DFT results

Calculations on gas-phase cleavage of the parent ion AlCl(AsH3)⁺ into the fragment ion Al(AsH3)⁺ and atomic Cl with ωB97M-V//ωB97X-D3(BJ) (remark: not checked against measurements) yield a dissociation energy at 0 K of 2.56 eV.
With ωB97M-V//ωB97X-D3(BJ), we obtain for the gas-phase dissociation Sn(SiCl3)Cl3⁻ → Sn(SiCl3)Cl2⁻ + Cl (remark: not checked against measurements) a dissociation energy at 0 K of 2.07 eV.
Calculations on La(SiH3)3⁻(g) → La(SiH3)2(g) + SiH3⁻(g) with ωB97M-V//ωB97X-D3(BJ) (remark: not checked against measurements) yield a dissociation energy at 0 K of 2.56 eV.
Calculations on TiF2(OH)⁺ → OH⁺ + TiF2 (gas phase) with ωB97M-V//ωB97X-D3(BJ) (remark: not checked against measurements) yield a dissociation energy at 0 K of 9.38 eV.
With ωB97M-V//ωB97X-D3(BJ), we obtain for the gas-phase dissociation Pt(PMe3)⁺ → Pt⁺ + PMe3 (remark: not checked against measurements; unsure, as CCSD(T) disagrees; includes a large, rough spin-orbit shift) a dissociation energy at 0 K of 4.85 eV.
Calculations on loss of Cl⁻ from gaseous HfCl4(CO)⁻ to give HfCl3(CO) with ωB97M-V//ωB97X-D3(BJ) (remark: not checked against measurements) yield a dissociation energy at 0 K of 2.99 eV.
Calculations on the gas-phase dissociation Hf(NH2)2(NMe2)⁺ → Hf(NH2)2 + NMe2⁺ with ωB97M-V//ωB97X-D3(BJ) (remark: not checked against measurements; the spin-orbit correction may lower a closed shell slightly too much; a ground state's spin is unsure; the ion is taken intact, though it has a lower isomer) yield a dissociation energy at 0 K of 6.95 eV.
Calculations on gas-phase cleavage of the Os⁺–H bond in OsH⁺ to give Os⁺ and H with ωB97M-V//ωB97X-D3(BJ) (remark: not checked against measurements) yield a dissociation energy at 0 K of 2.79 eV.
Calculations on the gas-phase dissociation AlHMeCl⁻ → AlHCl + CH3⁻ with ωB97M-V//ωB97X-D3(BJ) (remark: not checked against measurements) yield a dissociation energy at 0 K of 3.88 eV.
With ωB97M-V//ωB97X-D3(BJ), we obtain for the gas-phase dissociation GeF3Br⁺ → GeF3 + Br⁺ (remark: not checked against measurements) a dissociation energy at 0 K of 3.32 eV.
Calculations on the gas-phase dissociation TiCp(OMe)2⁺ → TiCp(OMe) + OCH3⁺ (rearranged) with ωB97M-V//ωB97X-D3(BJ) (remark: not checked against measurements) yield a dissociation energy at 0 K of 4.99 eV.
With ωB97M-V//ωB97X-D3(BJ), we obtain for the gas-phase dissociation GaMe2(SH)⁻ → GaMe2 + SH⁻ (remark: not checked against measurements) a dissociation energy at 0 K of 1.71 eV.